Crystal & System & Theory & Result \\
\hline
reactant complex of the gas-phase oxidative addition Ru(cod)(CO)2 + HCl → RuH(cod)Cl(CO)2 & singlet; cod: 1,5-cyclooctadiene & ωB97X-D3(BJ) & scissile Cl–H bond distance 1.34 angstrom; Cl-H Mayer bond order (bond broken by the reaction) 0.82; Ru–Cl distance (bond formed in the reaction) 3.58 angstrom; Mayer bond order of the new Ru–Cl bond made by the reaction 0.09; Ru–H distance (bond formed in the reaction) 2.24 angstrom; Mayer bond order of the new Ru–H bond made by the reaction 0.11 \\
Co(tmeda)Cl$_2$ + Cl → Co(CH$_3$N(CH$_2$)CH$_2$CH$_2$N(CH$_3$)CH$_3$)Cl$_2$ + HCl (gas-phase abstraction) & tmeda: tetramethylethylenediamine & ωB97X-D3(BJ) & new Cl–H bond length in the second product 1.28 angstrom; Mayer bond order of the new Cl-H bond in the second product 0.99; charge on the chlorine centre in the second product by Hirshfeld partitioning -0.13 e \\